Simulation summary

[HSE06 hybrid DFT] HfAg4Zn5 (P4/mmm) (remark: doubtful: it includes the strain energy of another functional's geometry): energy of formation = -0.08 eV/atom
[r2SCAN meta-GGA] Al3 Ca2 Ga4 Zn1 (P-4m2, tetragonal), neutral missing gallium atom (site 3 of 3), supercell of 30 atoms: mean outward shift of the defect site's first shell of neighbours = -0.169 Å, largest shift of a host atom = 0.300 Å
[HSE06 hybrid DFT] Al1 Ga2 O6 Sc1 (C2/c, monoclinic): energy of formation = -2.68 eV/atom
[DFT-LDA] Nb3B2 (P4/mbm): density of states within about 0.4 eV of the Fermi level = 0.317 states/eV per atom
[DFT-LDA] Cu2ZnSiS4 (CZSiS) (Pmn21, orthorhombic), substitutional iodine impurity at the sulfur site (site 2 of 3), 1 in every 16 substituted (remark: doubtful: it includes the strain energy of another functional's geometry): substitution energy = 2.67 eV
[r2SCAN meta-GGA] La1 Mg2 Pt2 (I4/mmm, tetragonal), substitutional cobalt impurity at the platinum site, 1 in every 10 substituted: substitution energy = 3.03 eV
[GGA-PBEsol] Co1 Ge1 Mn1 (P63/mmc, hexagonal), (11-20) face, d_slab = 6.0 Å: density of states within about 0.2 eV of the Fermi level = 0.936 states/eV per atom, largest spin moment on one atom = 2.777 μB
[SG4] Ca2 Ge1 Sn1 Sr4 Te8 (C2/m, monoclinic) (remark: doubtful: it includes the strain energy of another functional's geometry): energy of mixing from Sr2CaSnTe4 and Sr2CaGeTe4 in the P2/m structure = 2.202 meV/atom
[r2SCAN meta-GGA] TiNb2Sn (P42/mmc), Zr substituting for Nb, 1 in 16: substitution energy = -0.06 eV
[revPBE0] CsGeO6I (P312): calculated widest gap near the Fermi level = 5.515 eV, calculated gap between filled and empty levels = 5.515 eV
[HSE06 hybrid DFT] Ga2 Sn1 Te1 (I-42d, tetragonal), (110) face, d_slab = 13.1 Å: calculated smallest direct gap = 1.052 eV
[PET-MAD-S 1.6 (machine-learned potential)] Ga2Al3PAs4 (Imm2): energy of formation = -0.56 eV/atom
[r2SCAN meta-GGA] Cl6 In1 Rb1 Sn1 (P312, trigonal), (11-20) face, d_slab = 14.1 Å: electron affinity = 3.46 eV
[r2SCAN meta-GGA] Cd1 Sb1 Tl3 (P21/m, monoclinic): energy of formation = 0.07 eV/atom
[HISS] Au3Cu2 (I4/mmm), Li substituting for Cu, 1 in 10: density of states within about 0.4 eV of the Fermi level = 0.193 states/eV per atom
[SevenNet-l3i5 (machine-learned potential)] Al5 Ga1 P6 (P31m, trigonal), neutral missing phosphorus atom (site 1 of 3), pure-element reservoirs, 36-atom supercell: defect formation energy = 3.63 eV
[r2SCAN+SOC] Ge1 Si7 Ti3 V1 (P2, monoclinic), neutral missing titanium atom (next to 2 Ge, 8 Si and 4 Ti), pure-element reservoirs, 36-atom supercell (remark: doubtful: it includes the strain energy of another functional's geometry): defect formation energy = 3.94 eV
[vdW-DF3-opt2] Al5 Ni4 Rh1 (P4/mmm, tetragonal), (110) face, d_slab = 8.2 Å: density of states within about 0.2 eV of the Fermi level = 0.529 states/eV per atom
[optPBE-vdW] RuB (I41md), (110) surface, 5.0 Å film: work function = 4.87 eV
[GGA-PBEsol] ZrPdSn (Pnma) (remark: without LO-TO splitting): top optical phonon = 230 cm-1
[rVV10] Ga1 In7 S2 Se6 (P3m1, trigonal): calculated gap between filled and empty levels = 0.031 eV
[PET-OMat-S (machine-learned potential)] Ga5 Hf2 Mo1 (I4/mmm, tetragonal), neutral interstitial nitrogen atom, pure-element reservoirs, 32-atom supercell: defect formation energy = 0.14 eV
[rev-vdW-DF2] Cs2 F6 Ga1 Rb1 (Fm-3m, cubic), (110) face, d_slab = 12.9 Å: ionization energy = 6.95 eV
[optB86b-vdW] YS2 (yttrium disulfide) (P21/c, monoclinic), (001) face, d_slab = 3.9 Å: electron affinity = 3.88 eV